Computed values

Within a learned potential (on structures that it relaxed and DFT didn't), gamma-Ba<sub>4</sub>Ta<sub>2</sub>O<sub>9</sub> (#176) (ion: Ag, by: interstitial, directions: 1) is found to have a ML-potential diffusion barrier for interstitial silver along the most favourable path of 0.70 eV.